Na2MgZnB2N4 in C222 was studied in PBEsol (remark: doubtful: the cell and its end members may not have kept one structure), where its energy of mixing from NaMgBN2 and NaZnBN2 in the I-4m2 structure equals 0.326 meV/atom.